DFT results

Crystal & Symmetry & Functional & Result \\
\hline
lithium silver fluoride LiAg$_{2}$F$_{6}$ & Pc & r²SCAN & crystal density 4.73 g/cm^3; E$_{compound}$ − E$_{competing}$ phases 46 meV/atom; cohesive energy E$_{c}$ 3.05 eV per atom \\
BeSiO2(OH)2 & P21 & r2SCAN+rVV10 & crystal density 2.32 g/cm^3; cohesive energy E$_{c}$ 5.34 eV per atom \\